Simulation summary

Task: estimate the LDA result for HfSn2GeSi2N8 in Pm, No. 6 (-1.6% (001) biaxial strain) (remark: doubtful).
Answer: hole eff. mass (directional harmonic avg.) 1.262 mₑ

Task: estimate the PBEsol result for Ge2SiN4 in Imma (+3.6% shear strain between [001] and [100]) (remark: doubtful).
Answer: hole eff. mass (directional harmonic avg.) 0.890 mₑ

Task: estimate the PBE result for PbAs2S4 in Pnma, No. 62 (3 GPa).
Answer: hole eff. mass (directional harmonic avg.) 0.665 mₑ

Task: estimate the PBEsol result for a two-dimensional crystal of Sn2Ge2Se5S3 (isotropic in-plane strain of -1.2%) (remark: doubtful: the gap is so narrow that the bands may be inverted).
Answer: hole eff. mass (directional harmonic avg.) 0.339 mₑ

Task: estimate the LDA result for AlZnScO4 in R3m, No. 160.
Answer: hole eff. mass (directional harmonic avg.) 1.001 mₑ

Q: What does r²SCAN give for ZrHfY4O10 in Amm2, No. 38?
A: The hole eff. mass (directional harmonic avg.) is 1.708 mₑ.

Task: estimate the PBEsol result for Al2InSc3N6 in Cm, No. 8 (+0.75% (001) biaxial strain) (remark: doubtful).
Answer: hole eff. mass (directional harmonic avg.) 0.618 mₑ

Task: estimate the PBE result for Ta2O5 in Cmmm, No. 65 (+3% shear, axes [010] and [100]).
Answer: hole eff. mass (directional harmonic avg.) 1.956 mₑ

Q: What does PBEsol give for AlGaScN3 in I4mm, No. 107 (remark: doubtful)?
A: The hole eff. mass (directional harmonic avg.) is 0.319 mₑ.

Q: What does PBEsol+D3 give for ordered AlP0.25Sb0.75 in Amm2, No. 38 (constrained to the Ga4PSb3 lattice) (remark: doubtful: the gap is so narrow that the bands may be inverted)?
A: The hole eff. mass (directional harmonic avg.) is 0.174 mₑ.

Task: estimate the optB88-vdW result for CsGeBrI2 in Pmm2, No. 25.
Answer: hole eff. mass (directional harmonic avg.) 0.103 mₑ

Task: estimate the PBE result for ordered Hf0.75Zr0.25O2 in P-4m2, No. 115 (+0.5% uniaxial deformation along [100]) (remark: doubtful: the differences between the cells may be largely numerical noise or rounding).
Answer: hole eff. mass (directional harmonic avg.) 1.253 mₑ

Task: estimate the PBE result for InB3N4 in P-6m2, No. 187 (remark: doubtful: the gap is so narrow that the bands may be inverted).
Answer: hole eff. mass (directional harmonic avg.) 0.261 mₑ

Task: estimate the PBEsol result for In2Al2P3As in Pm (on the lattice of In2Al2P3Sb).
Answer: hole eff. mass (directional harmonic avg.) 0.167 mₑ, Voigt–Reuss–Hill shear modulus 35.60 GPa, VRH-averaged elastic modulus E 87.89 GPa, Poisson's ratio from the Hill-averaged bulk and shear moduli 0.234 and v_L (polycrystal) 5.217 km s⁻¹

Q: What does PBE+D3 give for MgCl2 in P42/mnm, No. 136 (-2% (001) biaxial strain)?
A: The hole eff. mass (directional harmonic avg.) is 1.458 mₑ, the total energy per atom referenced to zero strain is 3.822 meV per atom and the average in-plane stress (tensile positive) is -1.395 GPa.

Task: estimate the PBEsol result for ZnIn2O4 in Pnma (+2.4% uniaxial strain along [100]).
Answer: hole eff. mass (directional harmonic avg.) 1.509 mₑ, total energy per atom referenced to zero strain 3.951 meV per atom and stress along the uniaxial loading direction (positive for tension) 4.293 GPa